At the r2SCAN molecular dynamics level, the recoil ejection of Co from the surface of clean (0001) surface of cobalt (cell 0.63 nm², 0 K, top Co atom (the highest in the slab, 9 Co-Co bonds to the surface) recoiling with 7.9 eV at 25° from the outward normal, azimuth random and open, single trajectory) shows a rise of the Co (at 104.24 fs) of 3.54 Å, a rise of the Co (at 131.43 fs) of 4.01 Å and a rise of the Co (at 169.38 fs) of 4.50 Å.